First-principles data

A surface Hf atom (bonded to 6 O, and to Cl of the adsorbate; 3.1 Å below the adsorbate-free surface's top heavy atom) beside the adsorbed product of the step O-H* + ZrCl4 → O-ZrCl3* + HCl on amorphous HfO2 with 6.7 OH per nm² (coverage 0.84 per nm²) was studied in HSE06 ΔSCF on r2SCAN+rVV10 geometries (remark: its lab check passed, but had no case like this; one small patch, and a learned potential made the glass; the product may have lower forms; less sure for a transition metal in a compound), where its Hf 4f7/2 core-level shift with respect to the substrate line equals 0.57 eV.